Compound	Space group	System	Method	Result
Sn6Ti10Si	P-31m, no. 162	119Sn nuclear gamma resonance (NGR) spectrum	r²SCAN	isomer shift against CaSnO3 or SnO2 (Sn) 1.69 mm/s; quadrupole splitting (Sn) -1.05 mm/s; field gradient Vzz (Sn) 11.3 ×10²¹ V/m²; field gradient's asymmetry (Sn) 0.88
Ca5Zn2Sn5	Immm	-	r²SCAN	plasma frequency 3.17 eV; rms Fermi velocity 6.58 ×10⁵ m/s; resistivity times mean free path 34.9 ×10⁻¹⁶ Ω m²; lowest plasma frequency 2.49 eV; highest plasma frequency 4.12 eV; resistivity times mean free path along best axis 23.6 ×10⁻¹⁶ Ω m²
Ti2Ni9Sn	P4/mmm	-	r²SCAN	resistivity times mean free path along worst axis 104 ×10⁻¹⁶ Ω m²
Pd7ScTe2	I4/mmm, no. 139	-	r²SCAN	absorption of a small sphere in water (400 to 700 nm) 16 μm²/μm³; absorption of a small sphere in water (700 to 1350 nm) 3.7 μm²/μm³
Ga2PtCa	Cmcm, no. 63	-	r²SCAN	permittivity at 633 nm (ε1) -2.0; permittivity at 633 nm (ε2) 15
NiMn5S8	F-43m	-	r²SCAN	interband ε2 (0.5 eV) 33; interband ε2 (0.75 eV) 21; interband ε2 (1 eV) 15; interband ε2 (1.25 eV) 13; interband ε2 (1.5 eV) 7.3; interband ε2 (2 eV) 7.0
LaSc4Al5	P4/mmm	-	r²SCAN	shear modulus 40.2 GPa; Young's modulus 102 GPa; Poisson ratio 0.27; density 3.63 g/cm³; hydrostatic bulk modulus 72.8 GPa; universal anisotropy index 5.8
Bi2Ca2Ra2O	I4/mmm, no. 139	-	r²SCAN shifted to the HSE06 gap + SOC	calculated onset above band gap 0.01 eV; onset of direct absorption at 10 per μm 1.97 eV; direct absorption at 589 nm 12 per μm; efficiency of an ideal solar cell 0.5 μm thick by direct absorption 6.3 %